First-principles data

* monoclinic HfO₂ (space group P2₁/c, #14), interstitial silver atom (Agᵢ), at the global minimum of its migration energy profile: HSE (remark: a rival form or path lies close; the supercell may bias an open shell's anisotropy; not checked against measurements) lowest principal value of the elastic dipole (positive if it expands the crystal) (charge +2, Fermi level at the valence band top) 7.1 eV, middle principal value of the elastic dipole (positive if it expands the crystal) (charge +2, Fermi level at the valence band top) 18.0 eV, highest principal value of the elastic dipole (positive if it expands the crystal) (charge +2, Fermi level at the valence band top) 20.6 eV
* amorphous In-Zn oxide (In:Zn = 1:5), Zn atom (neighbours O at 1.97, 2.11, 2.21 and 2.41 Å; H at 1.62 Å; nearest metal Zn at 2.70 Å; 1.62 Å from the defect) at interstitial H (charge -1; as H on metal; nearest metals Zn at 1.6 Å, In at 2.1 Å, Zn at 2.6 Å, Zn at 3.2 Å and Zn at 3.2 Å): LAK on r2SCAN geometries (remark: such values missed their lab check; a learned potential made the glass; usually not the lowest form at this charge) quadrupole coupling C_Q of ⁶⁷Zn -30.6 MHz, field-gradient asymmetry η 0.10
* substitutional Pt on the S site in freestanding 1T-PtS₂ monolayer: dielectric-dependent range-separated hybrid r2SCAN most stable charge with Fermi level in mid gap 0.00 e, highest stable charge 1 e, lowest stable charge -1 e
* polar orthorhombic (Pca21) HfO2 with Si on 6.25% of the cation sites, (001) film at -3% biaxial strain, one quasi-random Hf30Si2O64 cell, uniform polarization reversal with the polar and spacer layers swapping roles: GGA-PBEsol (remark: the same calculation in r2SCAN+rVV10 missed its lab check; real films switch at far lower fields) intrinsic coercive field from the path's steepest slope (forward) 17.0 MV/cm, intrinsic coercive field from the path's steepest slope (backward) 16.9 MV/cm
* amorphous In-Ga oxide (In:Ga = 1:5), H atom (neighbours Ga at 1.69 Å (which has 4 O), Ga at 1.82 Å (4 O); nearest O at 2.65 and 2.68 Å) at an O vacancy holding one H (charge 0; as H on metal; the missing O was bonded to 3 Ga; nearest metals Ga at 1.9 Å, Ga at 1.9 Å, Ga at 2.0 Å, Ga at 3.1 Å and Ga at 3.6 Å): LAK on r2SCAN geometries (remark: a learned potential made the glass; this form is never the stable one in HSE06) net s spin on the atom (in its PAW sphere) 0.021 electrons
* dissociative ionization of gaseous RuO(OH)₂ into Ru(OH)₂ + O⁺ + 2 e⁻ by electron impact: r2SCAN-D4//ωB97X-D3(BJ) (remark: not checked against measurements; a ground state's spin is unsure) thermochemical threshold energy at 0 K 18.84 eV
* Pd₂Si (space group P6̄2m, #189), 0.2 atomic percent excess palladium: PBEsol + transition-state theory with r2SCAN vibrations (remark: the same calculation in r2SCAN missed its lab check on diffusion in compounds; may not be converged with the cell's size; the crystal distorts easily, so it may depend on the cell; a lower path may exist) Arrhenius activation energy at 300 °C of the net-transport (not tracer) diffusivity of Pd (along c) 0.72 eV
* bare Mo(110), reaction Mo(CO)6 → Mo(CO)5* + CO* at a full inhibitor layer of methanesulfonic acid (bound by MeSO3H → CH3SO3* + ½ H2; 5.9 per nm²), 1.54 nm² cell: r2SCAN+rVV10 (remark: not checked against measurements; from a constrained structure, not a true saddle; the inhibitors move aside, over an unknown barrier) transition-state energy (relative to the separated reactants) 5.81 eV, activation barrier (from the adsorbed state) 6.30 eV, shift of the transition-state energy by the inhibitor (inhibited less uninhibited surface, each at its best site) 11.12 eV